DFT results

Task: estimate the DFT-r2SCAN result for the (22-41)[1-100] symmetric tilt grain boundary in hcp Zr (remark: may depend on the cell's size).
Answer: shortest Zr-Zr distance 2.68 Å